Relaxed structures from a DFT study of interstitial Na at the 90° Shockley partial in Si (Fd-3m)

They can include metastable forms and reference structures, such as a clean host or a free molecule. Learned potentials proposed many of the starting structures, and made any amorphous part.

The defect in the dipole's cell (NaSi576, charge +1), relaxed in r2SCAN:
577
Lattice="18.8602 -18.9094 0.0129 21.0645 18.9094 -0.0214 0 0 15.3992" pbc="T T T"
Si 19.674 -16.147 0.037
Si 21.856 -15.341 0.025
Si 15.074 -12.987 0.013
Si 21.747 -12.984 0.015
Si 17.299 -12.197 0.019
Si 23.931 -12.158 0.013
Si 10.549 -9.864 0.015
Si 17.264 -9.832 0.012
Si 23.901 -9.817 0.009
Si 19.491 -9.048 0.012
Si 19.518 -6.688 0.012
Si 26.123 -6.701 0.001
Si 8.259 -5.884 0.009
Si 15.07 -5.895 0.005
Si 21.746 -5.9 0.009
Si 28.335 -5.939 0.024
Si 28.372 -3.595 0.033
Si 15.168 -3.529 0.004
Si 21.849 -3.541 0.009
Si 3.683 -2.759 0.021
Si 17.441 -2.755 0.005
Si 24.083 -2.753 0.001
Si 17.738 -0.406 0.013
Si 34.435 0.283 0.03
Si 1.097 0.398 0.042
Si 19.976 0.399 -0.005
Si 20.259 2.748 0.006
Si 7.346 2.789 0.002
Si 13.746 2.894 0.016
Si 29.326 3.433 0.045
Si 22.508 3.545 0.006
Si 15.955 3.605 0.007
Si 36.251 3.559 0.012
Si 29.359 5.83 0.02
Si 16.017 5.94 0.01
Si 22.616 5.903 0.004
Si 31.606 6.643 -0.003
Si 18.226 6.711 0.004
Si 24.86 6.678 0.007
Si 24.892 9.045 0.004
Si 11.644 9.059 -0.009
Si 18.248 9.057 0.006
Si 13.849 9.821 0.026
Si 20.455 9.85 -0.001
Si 27.127 9.828 0.014
Si 20.422 12.206 -0.002
Si 27.103 12.204 0.001
Si 16.019 12.937 -0.007
Si 22.632 12.992 -0.003
Si 22.541 15.35 -0.002
Si 18.102 16.139 -0.011
Si 3.361 -0.399 0.084
Si 7.633 0.427 0.072
Si 33.995 2.703 0.082
Si 13.824 12.153 0.06
Si 30.586 -2.873 0.163
Si 13.35 0.612 0.262
Si 31.094 -0.627 0.676
Si 11.137 0.615 1.254
Si 11.72 -3.424 1.805
Si 33.261 -0.66 1.76
Si 10.582 2.866 1.76
Si 16.338 -16.146 1.95
Si 18.536 -15.338 1.948
Si 18.43 -12.983 1.94
Si 25.029 -12.96 1.924
Si 13.898 -12.251 1.939
Si 20.637 -12.194 1.937
Si 13.894 -9.858 1.929
Si 20.6 -9.838 1.933
Si 27.186 -9.823 1.908
Si 16.134 -9.059 1.939
Si 29.403 -9.104 1.927
Si 9.43 -9.041 1.941
Si 22.808 -9.041 1.935
Si 29.392 -6.787 1.935
Si 16.166 -6.683 1.941
Si 22.832 -6.691 1.933
Si 9.435 -6.636 1.929
Si 18.413 -5.905 1.938
Si 25.047 -5.911 1.927
Si 11.687 -5.823 1.868
Si 25.134 -3.559 1.929
Si 18.516 -3.542 1.94
Si 33.735 -2.936 1.946
Si 20.767 -2.75 1.931
Si 14.057 -2.701 1.908
Si 21.043 -0.399 1.914
Si 27.592 -0.431 1.886
Si 23.314 0.391 1.864
Si 37.707 0.403 1.918
Si 23.618 2.74 1.919
Si 4.09 2.761 1.94
Si 16.968 2.756 1.937
Si 19.193 3.547 1.933
Si 25.911 3.49 1.915
Si 6.238 3.608 1.907
Si 12.715 3.729 1.921
Si 32.718 5.816 1.924
Si 19.297 5.902 1.929
Si 25.986 5.867 1.921
Si 12.737 6.035 1.931
Si 14.951 6.737 1.935
Si 21.521 6.698 1.928
Si 8.346 6.765 1.863
Si 28.266 9.029 1.937
Si 14.954 9.064 1.947
Si 21.555 9.058 1.927
Si 17.153 9.845 1.931
Si 23.78 9.845 1.926
Si 17.117 12.188 1.931
Si 23.756 12.21 1.925
Si 19.307 12.989 1.923
Si 25.979 13.007 1.927
Si 19.209 15.341 1.916
Si 21.396 16.142 1.918
Si 21.081 18.5 1.929
Si 31.585 -6.031 2.024
Si 4.835 -3.536 1.95
Si 27.35 -2.789 1.96
Si 7.059 -2.707 1.956
Si 14.53 -0.373 2.009
Si 4.487 0.414 2.005
Si 16.748 0.402 1.961
Si 30.365 2.643 2.033
Si 32.707 3.405 1.965
Si 28.247 6.63 1.959
Si 31.559 -3.712 2.096
Si 6.798 -0.341 2.108
Si 29.783 0.34 2.333
Si 11.236 -0.343 3.461
Si 34.247 0.335 3.707
Si 9.475 3.682 3.696
Si 26.09 -9.072 3.839
Si 12.775 -9.029 3.845
Si 12.792 -6.629 3.823
Si 24.07 -2.76 3.849
Si 10.66 -2.649 3.753
Si 24.285 -0.405 3.826
Si 36.561 -0.422 3.786
Si 1.104 0.404 3.848
Si 26.502 0.369 3.78
Si 33.986 2.703 3.834
Si 13.688 2.782 3.827
Si 22.521 3.541 3.844
Si 36.211 3.535 3.835
Si 22.627 5.905 3.847
Si 9.453 6.006 3.764
Si 24.874 6.684 3.843
Si 24.909 9.06 3.846
Si 20.412 12.196 3.849
Si 27.146 12.252 3.847
Si 22.62 12.985 3.847
Si 22.519 15.341 3.842
Si 18.104 16.142 3.84
Si 19.655 -16.146 3.871
Si 21.84 -15.34 3.871
Si 15.067 -13.008 3.857
Si 21.739 -12.991 3.862
Si 17.291 -12.211 3.861
Si 23.931 -12.194 3.858
Si 10.546 -9.865 3.863
Si 23.891 -9.851 3.856
Si 17.264 -9.846 3.858
Si 19.489 -9.059 3.858
Si 19.52 -6.699 3.856
Si 26.089 -6.744 3.851
Si 28.304 -6.045 3.855
Si 15.054 -5.868 3.863
Si 21.744 -5.905 3.856
Si 8.322 -5.803 3.863
Si 28.323 -3.738 3.865
Si 34.816 -3.625 3.894
Si 15.127 -3.492 3.869
Si 21.844 -3.55 3.852
Si 8.311 -3.389 3.854
Si 3.655 -2.767 3.865
Si 17.42 -2.742 3.866
Si 3.337 -0.407 3.871
Si 17.722 -0.392 3.922
Si 13.432 0.425 3.9
Si 19.993 0.398 3.872
Si 20.271 2.749 3.855
Si 26.977 2.696 3.878
Si 7.303 2.892 3.858
Si 15.904 3.553 3.857
Si 29.351 5.823 3.915
Si 15.994 5.905 3.86
Si 31.602 6.641 3.857
Si 18.209 6.687 3.853
Si 11.645 6.77 3.853
Si 18.238 9.037 3.851
Si 11.638 9.089 3.86
Si 13.856 9.81 3.88
Si 20.444 9.839 3.852
Si 27.148 9.86 3.854
Si 13.839 12.131 3.913
Si 16.018 12.945 3.868
Si 30.457 -2.877 4.028
Si 29.313 3.424 3.982
Si 7.707 0.601 4.125
Si 29.896 -0.626 4.532
Si 9.911 0.606 5.124
Si 27.684 -0.62 5.524
Si 10.451 2.849 5.628
Si 11.71 -3.433 5.738
Si 33.404 -0.437 5.731
Si 37.695 0.395 5.703
Si 8.36 6.747 5.714
Si 21.101 18.508 5.743
Si 16.303 -16.155 5.781
Si 18.512 -15.354 5.79
Si 18.417 -12.996 5.788
Si 25.027 -12.945 5.796
Si 13.94 -12.202 5.78
Si 20.626 -12.206 5.787
Si 20.588 -9.851 5.785
Si 13.915 -9.827 5.768
Si 27.194 -9.83 5.76
Si 22.796 -9.06 5.78
Si 29.4 -9.069 5.795
Si 9.426 -9.042 5.787
Si 16.151 -9.045 5.78
Si 16.18 -6.678 5.777
Si 22.814 -6.714 5.782
Si 29.393 -6.748 5.803
Si 9.433 -6.642 5.785
Si 31.598 -6.008 5.845
Si 18.425 -5.904 5.78
Si 25.024 -5.946 5.776
Si 11.68 -5.83 5.762
Si 4.819 -3.553 5.78
Si 25.082 -3.611 5.778
Si 18.53 -3.546 5.779
Si 27.291 -2.902 5.769
Si 20.78 -2.75 5.779
Si 33.697 -2.8 5.791
Si 7.028 -2.71 5.771
Si 14.018 -2.695 5.817
Si 21.06 -0.401 5.791
Si 4.32 0.407 5.822
Si 16.589 0.408 5.845
Si 23.297 0.404 5.774
Si 16.955 2.75 5.785
Si 4.086 2.772 5.782
Si 23.594 2.754 5.78
Si 19.189 3.54 5.777
Si 25.866 3.529 5.78
Si 32.851 3.513 5.78
Si 6.242 3.63 5.8
Si 12.663 3.582 5.754
Si 12.705 5.926 5.763
Si 19.295 5.899 5.777
Si 25.969 5.894 5.779
Si 32.783 5.886 5.772
Si 14.917 6.692 5.785
Si 21.522 6.69 5.774
Si 28.223 6.667 5.808
Si 14.937 9.031 5.801
Si 21.554 9.05 5.774
Si 28.256 9.052 5.786
Si 17.145 9.81 5.778
Si 23.78 9.834 5.772
Si 17.122 12.15 5.776
Si 23.75 12.199 5.769
Si 19.304 12.986 5.773
Si 25.971 12.993 5.77
Si 19.214 15.343 5.767
Si 21.402 16.146 5.767
Si 31.573 -3.687 5.898
Si 6.529 -0.376 5.883
Si 14.266 -0.334 5.946
Si 30.629 2.679 5.887
Si 31.217 0.37 6.171
Si 9.817 -0.375 7.309
Si 26.77 0.33 7.538
Si 10.409 -2.683 7.596
Si 24.447 -0.411 7.64
Si 34.516 0.375 7.604
Si 9.471 3.675 7.586
Si 9.445 5.997 7.64
Si 19.65 -16.149 7.712
Si 21.838 -15.346 7.716
Si 15.075 -12.989 7.708
Si 21.743 -12.989 7.711
Si 17.297 -12.197 7.712
Si 23.928 -12.161 7.711
Si 10.547 -9.856 7.712
Si 17.264 -9.832 7.71
Si 23.899 -9.82 7.707
Si 12.784 -9.048 7.694
Si 19.49 -9.049 7.71
Si 26.107 -9.041 7.685
Si 12.814 -6.663 7.673
Si 19.519 -6.689 7.71
Si 26.123 -6.702 7.7
Si 8.259 -5.884 7.71
Si 15.07 -5.894 7.704
Si 21.746 -5.901 7.708
Si 28.335 -5.939 7.723
Si 28.373 -3.595 7.731
Si 34.808 -3.643 7.684
Si 8.186 -3.511 7.698
Si 15.168 -3.529 7.703
Si 21.849 -3.542 7.708
Si 3.68 -2.758 7.72
Si 17.441 -2.755 7.704
Si 24.083 -2.753 7.701
Si 17.737 -0.405 7.713
Si 36.723 -0.413 7.661
Si 1.084 0.397 7.729
Si 19.975 0.399 7.695
Si 20.258 2.749 7.706
Si 27.014 2.692 7.664
Si 34.018 2.71 7.696
Si 7.348 2.789 7.698
Si 13.747 2.893 7.717
Si 29.319 3.435 7.737
Si 22.507 3.545 7.706
Si 15.956 3.604 7.707
Si 36.227 3.557 7.694
Si 29.357 5.832 7.719
Si 16.017 5.939 7.71
Si 22.616 5.904 7.704
Si 11.649 6.738 7.683
Si 18.227 6.709 7.704
Si 24.86 6.679 7.707
Si 31.601 6.655 7.689
Si 24.892 9.045 7.703
Si 11.644 9.059 7.691
Si 18.249 9.055 7.707
Si 13.849 9.821 7.726
Si 20.455 9.85 7.7
Si 27.127 9.828 7.714
Si 20.421 12.206 7.698
Si 27.103 12.204 7.701
Si 16.019 12.932 7.689
Si 22.63 12.995 7.696
Si 22.537 15.353 7.693
Si 18.101 16.132 7.69
Si 3.35 -0.399 7.78
Si 7.633 0.426 7.77
Si 13.824 12.154 7.759
Si 30.585 -2.869 7.855
Si 13.35 0.612 7.962
Si 31.102 -0.621 8.347
Si 11.137 0.615 8.954
Si 33.307 -0.641 9.317
Si 11.72 -3.424 9.505
Si 10.582 2.866 9.459
Si 16.34 -16.14 9.621
Si 18.539 -15.336 9.634
Si 18.432 -12.981 9.633
Si 25.029 -12.959 9.621
Si 13.897 -12.245 9.628
Si 20.639 -12.192 9.634
Si 13.893 -9.854 9.626
Si 20.601 -9.837 9.631
Si 27.187 -9.821 9.606
Si 16.134 -9.058 9.636
Si 29.405 -9.1 9.626
Si 9.43 -9.041 9.642
Si 22.809 -9.04 9.633
Si 29.396 -6.782 9.633
Si 16.167 -6.682 9.64
Si 22.833 -6.69 9.632
Si 9.435 -6.636 9.63
Si 18.413 -5.905 9.636
Si 25.048 -5.91 9.625
Si 11.687 -5.823 9.568
Si 25.135 -3.558 9.628
Si 4.836 -3.536 9.647
Si 18.517 -3.541 9.64
Si 33.74 -2.918 9.625
Si 20.767 -2.75 9.63
Si 14.057 -2.701 9.607
Si 21.043 -0.399 9.613
Si 27.602 -0.431 9.584
Si 23.314 0.391 9.563
Si 37.711 0.408 9.607
Si 23.618 2.74 9.618
Si 4.091 2.76 9.626
Si 16.968 2.756 9.637
Si 32.691 3.416 9.567
Si 19.193 3.547 9.634
Si 25.911 3.491 9.615
Si 6.239 3.609 9.601
Si 12.715 3.729 9.621
Si 32.715 5.824 9.61
Si 19.297 5.902 9.63
Si 25.986 5.867 9.621
Si 12.737 6.036 9.631
Si 14.951 6.737 9.635
Si 21.521 6.698 9.629
Si 8.347 6.767 9.561
Si 28.266 9.029 9.637
Si 14.954 9.065 9.646
Si 21.555 9.058 9.627
Si 17.153 9.846 9.631
Si 23.78 9.845 9.626
Si 17.117 12.189 9.629
Si 23.756 12.21 9.623
Si 19.307 12.989 9.624
Si 25.979 13.008 9.626
Si 19.21 15.341 9.616
Si 21.397 16.142 9.616
Si 21.082 18.501 9.626
Si 31.588 -6.019 9.721
Si 27.352 -2.789 9.658
Si 7.059 -2.707 9.656
Si 14.53 -0.373 9.709
Si 4.486 0.413 9.697
Si 16.747 0.402 9.661
Si 30.359 2.644 9.722
Si 28.247 6.63 9.659
Si 31.563 -3.696 9.79
Si 6.797 -0.341 9.806
Si 29.799 0.336 10.023
Si 11.236 -0.343 11.161
Si 34.172 0.295 11.322
Si 33.944 2.739 11.433
Si 9.474 3.682 11.394
Si 19.682 -16.143 11.545
Si 26.092 -9.07 11.538
Si 12.775 -9.03 11.545
Si 26.09 -6.743 11.55
Si 12.792 -6.63 11.524
Si 24.071 -2.759 11.548
Si 10.66 -2.649 11.453
Si 24.287 -0.405 11.523
Si 36.564 -0.416 11.473
Si 1.115 0.406 11.539
Si 26.505 0.369 11.475
Si 13.687 2.782 11.527
Si 22.522 3.541 11.545
Si 36.239 3.564 11.504
Si 22.628 5.905 11.547
Si 9.453 6.007 11.463
Si 24.874 6.684 11.543
Si 24.91 9.059 11.545
Si 20.413 12.196 11.549
Si 27.147 12.252 11.546
Si 22.621 12.982 11.546
Si 22.523 15.338 11.538
Si 18.107 16.146 11.542
Si 21.861 -15.336 11.561
Si 15.068 -12.987 11.551
Si 21.744 -12.985 11.558
Si 17.299 -12.204 11.554
Si 23.936 -12.191 11.556
Si 10.547 -9.87 11.563
Si 17.266 -9.84 11.556
Si 23.893 -9.848 11.554
Si 19.492 -9.055 11.556
Si 19.521 -6.696 11.555
Si 28.305 -6.045 11.554
Si 15.054 -5.869 11.563
Si 21.745 -5.903 11.555
Si 8.322 -5.804 11.563
Si 28.323 -3.738 11.563
Si 34.815 -3.614 11.58
Si 15.127 -3.492 11.569
Si 21.845 -3.548 11.551
Si 8.312 -3.389 11.554
Si 3.658 -2.768 11.564
Si 17.42 -2.742 11.566
Si 3.345 -0.407 11.568
Si 17.722 -0.393 11.621
Si 13.432 0.425 11.6
Si 19.994 0.397 11.572
Si 20.272 2.749 11.555
Si 26.979 2.696 11.576
Si 7.301 2.892 11.555
Si 15.903 3.553 11.557
Si 29.353 5.821 11.615
Si 15.994 5.905 11.559
Si 31.605 6.633 11.555
Si 18.208 6.688 11.553
Si 11.645 6.771 11.552
Si 18.237 9.039 11.552
Si 11.639 9.09 11.559
Si 13.857 9.813 11.578
Si 20.445 9.839 11.552
Si 27.149 9.86 11.554
Si 13.839 12.136 11.611
Si 16.018 12.952 11.563
Si 30.457 -2.877 11.726
Si 29.316 3.421 11.679
Si 7.707 0.602 11.823
Si 29.891 -0.628 12.23
Si 9.91 0.606 12.823
Si 27.68 -0.619 13.222
Si 10.449 2.85 13.327
Si 11.71 -3.434 13.438
Si 33.36 -0.474 13.434
Si 37.769 0.404 13.406
Na 35.3 1.572 13.371
Si 8.361 6.747 13.413
Si 21.149 18.495 13.448
Si 16.456 -16.067 13.478
Si 18.634 -15.301 13.489
Si 18.437 -12.957 13.488
Si 25.028 -12.944 13.495
Si 13.941 -12.203 13.482
Si 20.646 -12.186 13.487
Si 13.915 -9.826 13.469
Si 20.597 -9.836 13.485
Si 27.194 -9.83 13.459
Si 22.804 -9.052 13.479
Si 29.399 -9.07 13.494
Si 9.428 -9.047 13.488
Si 16.152 -9.046 13.48
Si 16.18 -6.679 13.477
Si 22.817 -6.708 13.481
Si 29.391 -6.75 13.503
Si 9.434 -6.646 13.485
Si 31.596 -6.013 13.545
Si 18.425 -5.904 13.48
Si 25.027 -5.943 13.475
Si 11.681 -5.831 13.462
Si 4.821 -3.553 13.48
Si 25.083 -3.609 13.478
Si 18.53 -3.545 13.479
Si 27.292 -2.902 13.468
Si 20.78 -2.75 13.479
Si 33.693 -2.823 13.488
Si 7.029 -2.71 13.47
Si 14.018 -2.695 13.517
Si 21.061 -0.401 13.49
Si 4.324 0.408 13.522
Si 16.589 0.407 13.545
Si 23.299 0.404 13.472
Si 16.955 2.749 13.484
Si 4.09 2.772 13.482
Si 23.597 2.753 13.48
Si 19.189 3.54 13.476
Si 25.87 3.528 13.48
Si 32.853 3.499 13.483
Si 6.245 3.631 13.499
Si 12.661 3.582 13.454
Si 12.705 5.927 13.462
Si 19.295 5.899 13.477
Si 25.97 5.894 13.479
Si 32.787 5.878 13.475
Si 14.917 6.694 13.485
Si 21.522 6.689 13.473
Si 28.226 6.665 13.509
Si 14.937 9.033 13.5
Si 21.555 9.05 13.474
Si 28.257 9.05 13.486
Si 17.144 9.816 13.478
Si 23.78 9.833 13.472
Si 17.12 12.158 13.475
Si 23.751 12.198 13.469
Si 19.304 12.987 13.472
Si 25.972 12.992 13.47
Si 19.215 15.347 13.469
Si 21.41 16.132 13.468
Si 31.563 -3.693 13.599
Si 6.532 -0.375 13.583
Si 14.266 -0.334 13.646
Si 30.628 2.672 13.589
Si 31.195 0.359 13.891
Si 9.816 -0.374 15.008
Si 26.767 0.33 15.237
Si 10.409 -2.682 15.295
Si 24.446 -0.411 15.339
Si 9.47 3.675 15.286
Si 9.444 5.997 15.341
Si 12.785 -9.051 15.396
Si 26.108 -9.04 15.385
Si 12.814 -6.665 15.373
Si 34.806 -3.636 15.392
Si 8.186 -3.511 15.398
Si 36.713 -0.402 15.366
Si 27.018 2.691 15.365
Si 11.649 6.737 15.382
